a photodiode's simulation (drift-diffusion, with HSE06's gap and AMSET on r2SCAN's bands) gives thorium(IV) silicate (ThSiO4) (space group I41/amd) a QE (λ = 248 nm) of 0.00 %.

a photodiode's simulation (drift-diffusion, with HSE06's gap and AMSET on r2SCAN's bands) gives wollastonite-type calcium metagermanate (wavelength: 248, thickness: 2000, diameter: 50, bias: 3, gap: HSE06, bands: semilocal) a QE (λ = 248 nm) of 0.00 % and a η × f_3dB of 0.00 GHz.

a photodiode's simulation (drift-diffusion, with HSE06's gap and AMSET on r2SCAN's bands) predicts that ZnK2O2 (space group Ibam) has a QE (λ = 248 nm) of 100 %.

a photodiode's simulation (drift-diffusion, with HSE06's gap and AMSET on r2SCAN's bands) gives high-temperature clinoenstatite (MgSiO3) (space group C2/c) a QE (λ = 248 nm) of 0.00 %.

a photodiode's simulation (drift-diffusion, with HSE06's gap and AMSET on r2SCAN's bands) predicts that USrBa2O6 (space group P21/c) has a QE (λ = 248 nm) of 100 %.

a photodiode's simulation (drift-diffusion from r2SCAN and HSE06, with an input set by hand) predicts that orthorhombic MgSiN2 (space group Pna21) (wavelength: 248, thickness: 2000, diameter: 80, bias: 5, gap: HSE06, bands: semilocal, hole mobility: 5) (remark: with an input set by hand) has a QE (λ = 248 nm) of 0.00 % and a η × f_3dB of 0.00 GHz.